First-principles data

Task: estimate the r2SCAN meta-GGA result for La1 Na1 Nb1 O6 Sc1 [C2/m, #12].
Answer: net magnetic moment 0.00 μB/atom

Task: estimate the DFT (PBE) result for C1 Ge3 Mn5 [P6_3/mcm, #193].
Answer: net magnetic moment 1.12 μB/atom

Task: estimate the r2SCAN meta-GGA result for CaCoGa5 [P4/mmm].
Answer: net magnetic moment 0.00 μB/atom

Q: What does r²SCAN+U give for F6 K1 Pd1 V1 [R3, #146]?
A: The net magnetic moment is 0.00 μB/atom.

Q: What does r2SCAN meta-GGA give for C1 O5 Y2 [Cmcm, #63]?
A: The net magnetic moment is 0.00 μB/atom.

Q: What does DFT (PBE) give for N2 Sr1 [Pa-3, #205]?
A: The net magnetic moment is 0.00 μB/atom.

Q: What does r2SCAN meta-GGA give for Be1 Ca2 Pd1 Pt2 [P2_1/m, #11]?
A: The net magnetic moment is 0.00 μB/atom.

Q: What does DFT (PBEsol) give for F7 In2 K1 [Cmmm, #65]?
A: The net magnetic moment is 0.00 μB/atom.

Q: What does DFT (PBE) give for Al1 Hf1 V1 [Cmcm, #63]?
A: The net magnetic moment is 0.00 μB/atom.

Task: estimate the r2SCAN meta-GGA result for LiMnIO6 [P312].
Answer: net magnetic moment 0.00 μB/atom

Q: What does r2SCAN meta-GGA give for Ca1 O3 Te1 [P4_1, #76]?
A: The net magnetic moment is 0.00 μB/atom.

Q: What does r²SCAN+D4 give for Au3SeBr [R3m]?
A: The net magnetic moment is 0.00 μB/atom.

Q: What does DFT (PBE) give for In1 Pt1 Yb1 [Pnma, #62]?
A: The net magnetic moment is 0.00 μB/atom.

Task: estimate the r2SCAN meta-GGA result for Na1 Se3 Ta1 [Cmc2_1, #36].
Answer: net magnetic moment 0.00 μB/atom

Task: estimate the DFT (PBE) result for PtSnS [P213].
Answer: net magnetic moment 0.00 μB/atom

Q: What does DFT (PBE) give for Fe5Rh3 [Im-3m]?
A: The net magnetic moment is 2.25 μB/atom.

Q: What does r2SCAN meta-GGA give for B2 Co1 Fe3 [Fmm2, #42]?
A: The net magnetic moment is 1.40 μB/atom.

Q: What does r2SCAN meta-GGA give for C1 Ce1 Fe2 P1 [Cmcm, #63]?
A: The net magnetic moment is 0.00 μB/atom.

Task: estimate the r²SCAN+U result for Mn1 O6 Si2 Sr1 [C2/c, #15].
Answer: net magnetic moment 0.00 μB/atom

Q: What does HSE06 hybrid DFT give for ordered Cs0.25K0.75F [I-43m, #217]?
A: The net magnetic moment is 0.00 μB/atom.

Task: estimate the r2SCAN meta-GGA result for K4BeMnS4 [P42/mmc].
Answer: net magnetic moment 0.00 μB/atom

Task: estimate the r²SCAN+rVV10 result for Al1 K2 Li1 P2 [Ibam, #72].
Answer: net magnetic moment 0.00 μB/atom

Task: estimate the r2SCAN meta-GGA result for H2 Na1 Pd1 Rb1 [I4mm, #107].
Answer: net magnetic moment 0.00 μB/atom

Q: What does r2SCAN meta-GGA give for F6 Li4 Zn1 [C2/m, #12]?
A: The net magnetic moment is 0.00 μB/atom.

Q: What does r2SCAN meta-GGA give for B2 Ir5 La2 Pb1 [P4/mbm, #127]?
A: The net magnetic moment is 0.00 μB/atom.

Q: What does r²SCAN+D4 give for C1 Cl2 O1 Pt1 [P4_2/m, #84]?
A: The net magnetic moment is 0.00 μB/atom.

Q: What does r2SCAN meta-GGA give for RbSCN [Cm]?
A: The net magnetic moment is 0.00 μB/atom.

Task: estimate the r2SCAN meta-GGA result for inverse Heusler Mn2RhGa [F-43m, #216].
Answer: net magnetic moment 0.17 μB/atom

Q: What does DFT (PBE) give for As1 Bi2 Ca4 [I4/mcm, #140]?
A: The net magnetic moment is 0.00 μB/atom.

Q: What does r2SCAN meta-GGA give for Ce1 Ge1 N1 Ni1 [P4/nmm, #129]?
A: The net magnetic moment is 0.00 μB/atom.

Task: estimate the r²SCAN+rVV10 result for H2 Na4 O4 [I4/mmm, #139].
Answer: net magnetic moment 0.00 μB/atom

Task: estimate the HSE06 hybrid DFT result for ordered Cs0.5Na0.5TlBeF4 [P3m1, #156].
Answer: net magnetic moment 0.00 μB/atom